When the reaction Si-O + CH3OH → Si-OCH3 + H-O of one molecule with one Si-O bond in porous organosilicate glass (SiCOH) with two methyl groups to three Si (modelled as Si27C18O45H54) (at one 1.61 Å bond picked for a low transition state, with the attacked Si bonded to 4 O, and the leaving O to 2 Si at an angle of 148° to the bond) is calculated with rev-vdW-DF2 on r2SCAN+rVV10 geometries (remark: not checked against measurements; the glass is a bond-switching model), the energy of the molecule beside the bond before it reacts (relative to the free gas and the empty glass) is -0.25 eV. We ran rev-vdW-DF2 on r2SCAN+rVV10 geometries on the reaction Al-O + HCl → Al-Cl + H-O of one molecule with one Al-O bond in amorphous Al2SiO5 (at one 1.92 Å bond picked for a low transition state, with the attacked Al bonded to 5 O, and the leaving O to 3 Al at angles of 124° and 127° to the bond) (remark: not checked against measurements; a learned potential made the glass; the search is unsure in glasses with a metal) and found that its energy of the molecule beside the bond before it reacts (relative to the free gas and the empty glass) is -0.57 eV. We ran PBE0-D3(BJ) on r2SCAN+rVV10 geometries on the reaction Si-O + NH3 → Si-NH2 + H-O of one molecule with one Si-O bond in amorphous TiSi2O6 (at one 1.61 Å bond picked for a low product, with the attacked Si bonded to 4 O, and the leaving O to 1 Si and 1 Ti at an angle of 159° to the bond) (remark: not checked against measurements; a learned potential made the glass; other bonds change too; the search is unsure in glasses with a metal; includes a lasting rearrangement of the glass) and found that its energy of the molecule beside the bond before it reacts (relative to the free gas and the empty glass) is -0.61 eV. We ran r2SCAN on r2SCAN+rVV10 geometries on the reaction Si-C + HCl → Si-Cl + H-C of one molecule with one Si-C bond in a-SiC:H with 42 at.% H (modeled as Si40C44H60) (at a representative 1.88 Å Si–C bond, with the attacked Si coordinated by 4 C, and the leaving C by 2 H and 2 Si at 107°, 108° and 111° to that bond) (remark: not checked against measurements; the glass is a bond-switching model) and found that its energy of the molecule beside the bond before it reacts (relative to the free gas and the empty glass) is -0.05 eV. When the reaction In-O + H2 → In-H + H-O of one molecule with one In-O bond in In2O3 (amorphous) (one representative scissile bond (2.24 Å), attacked In centre bound to 6 O, leaving-group O bound to 4 In at 97°, 99° and 111° to the scissile bond) is calculated with r2SCAN on r2SCAN+rVV10 geometries (remark: not checked against measurements; a learned potential made the glass; the search is unsure in glasses with a metal), the energy of the molecule beside the bond before it reacts (relative to the free gas and the empty glass) is 1.52 eV. When the reaction Si-O + H2S → Si-SH + H-O of one molecule with one Si-O bond in a-SiOC (9 at.% C, H-free, Si42C10O64 supercell) (attack on Si bonded to 3 O and 1 C, cleaving one typical 1.66 Å bond to O that bridges 2 Si at 129°) is calculated with PBE0-D3(BJ) on r2SCAN+rVV10 geometries (remark: not checked against measurements; the glass is a bond-switching model), the energy of the molecule beside the bond before it reacts (relative to the free gas and the empty glass) is -0.49 eV. When the reaction Sn-O + CH3OH → Sn-OCH3 + H-O of one molecule with one Sn-O bond in SnO2 (amorphous) (one scissile bond of 1.92 Å selected for a low-lying transition state, with 6 O around the target Sn and 2 Sn around the leaving O, whose other bond is at 140° to it) is calculated with rev-vdW-DF2 on r2SCAN+rVV10 geometries (remark: not checked against measurements; a learned potential made the glass; other bonds change too; the search is unsure in glasses with a metal), the energy of the molecule beside the bond before it reacts (relative to the free gas and the empty glass) is 0.88 eV. We ran rev-vdW-DF2 on r2SCAN+rVV10 geometries on the reaction Si-O + HCl → Si-Cl + H-O of one molecule with one Si-O bond in BSG oxide with a 4:15 B-to-Si atomic ratio (simulation cell Si30B8O72) (at a typical Si–O–Si linkage of 151°, breaking bond 1.62 Å, target Si bonded to 4 O, leaving O to 2 Si) (remark: not checked against measurements; the glass is a bond-switching model) and found that its energy of the molecule beside the bond before it reacts (relative to the free gas and the empty glass) is -0.43 eV. When the reaction S-S + HBr → S-Br + H-S of one molecule with one S-S bond in GeS2 (amorphous) (at one 2.06 Å bond picked as typical, with the attacked S bonded to 2 S, and the leaving S to 1 S and 1 Ge at an angle of 96° to the bond) is calculated with rev-vdW-DF2 on r2SCAN+rVV10 geometries (remark: not checked against measurements; a learned potential made the glass), the energy of the molecule beside the bond before it reacts (relative to the free gas and the empty glass) is -0.08 eV. We ran PBE0-D3(BJ) on r2SCAN+rVV10 geometries on the reaction Si-OH + HBr → Si-Br + H2O of one molecule with one Si-OH bond in amorphous SiO2 with one OH group per six Si atoms (Si36O75H6 model) (single reaction site chosen for low E_product, 1.62 Å bond, first shell of attacked Si: 4 O, of leaving O: 1 H and 1 Si, θ(Si–O–H) = 118°) (remark: not checked against measurements; the glass is a bond-switching model) and found that its energy of the molecule beside the bond before it reacts (relative to the free gas and the empty glass) is -0.59 eV. When the reaction Si-O + H2S → Si-SH + H-O of one molecule with one Si-O bond in P-doped amorphous SiO2 (PSG) with eight Si atoms for every P atom (simulation cell Si32P4O74) (at a typical Si–O–Si linkage of 148°, breaking bond 1.62 Å, target Si bonded to 4 O, leaving O to 2 Si) is calculated with rev-vdW-DF2 on r2SCAN+rVV10 geometries (remark: not checked against measurements; the glass is a bond-switching model), the energy of the molecule beside the bond before it reacts (relative to the free gas and the empty glass) is 0.79 eV. We ran r2SCAN on r2SCAN+rVV10 geometries on the reaction La-O + CH3OH → La-OCH3 + H-O of one molecule with one La-O bond in LaAlO3 (amorphous) (one representative scissile bond (2.64 Å), attacked La centre bound to 7 O, leaving-group O bound to 2 Al and 1 La at 92° and 113° to the scissile bond) (remark: not checked against measurements; a learned potential made the glass; other bonds change too; the search is unsure in glasses with a metal) and found that its energy of the molecule beside the bond before it reacts (relative to the free gas and the empty glass) is 2.19 eV. When the reaction Si-O + H2S → Si-SH + H-O of one molecule with one Si-O bond in Si40O40N18C10H14 model of amorphous SiOCN with 11 at.% hydrogen (at a representative 1.66 Å Si–O bond, attacked Si coordinated by 2 O, 1 N and 1 C, leaving O by 2 Si, Si–O–Si angle 120°) is calculated with r2SCAN+rVV10 (remark: not checked against measurements; the glass is a bond-switching model), the energy of the molecule beside the bond before it reacts (relative to the free gas and the empty glass) is 0.01 eV. We ran PBE0-D3(BJ) on r2SCAN+rVV10 geometries on the reaction Si-CH3 + CH3OH → Si-OCH3 + CH4 of one molecule with one Si-CH3 bond in organosilicate glass (SiCOH) with one methyl group to each Si (modelled as Si22C22O33H66) (at one 1.86 Å bond picked as typical, with the attacked Si bonded to 2 O and 2 C, and the leaving C to 3 H and 1 Si at angles of 110°, 111° and 112° to the bond) (remark: not checked against measurements; the glass is a bond-switching model) and found that its energy of the molecule beside the bond before it reacts (relative to the free gas and the empty glass) is -0.19 eV. When the reaction Sn-O + H2 → Sn-H + H-O of one molecule with one Sn-O bond in amorphous ZnSnO3 (at one 1.96 Å bond picked for a low transition state, with the attacked Sn bonded to 5 O, and the leaving O to 2 Zn and 1 Sn at angles of 104° and 124° to the bond) is calculated with r2SCAN+rVV10 (remark: not checked against measurements; a learned potential made the glass; the search is unsure in glasses with a metal; the energy may include a settling of the glass), the energy of the molecule beside the bond before it reacts (relative to the free gas and the empty glass) is 0.66 eV. When the reaction Si-Si + H2 → Si-H + H-Si of one molecule with one Si-Si bond in amorphous SiOₓ with x = 1.75 (modelled as Si40O70) (at one 2.37 Å bond picked for a low transition state and for a low product, with the attacked Si bonded to 3 O and 1 Si, and the leaving Si to 3 O and 1 Si at angles of 107°, 110° and 112° to the bond) is calculated with rev-vdW-DF2 on r2SCAN+rVV10 geometries (remark: not checked against measurements; the glass is a bond-switching model), the energy of the molecule beside the bond before it reacts (relative to the free gas and the empty glass) is -0.11 eV.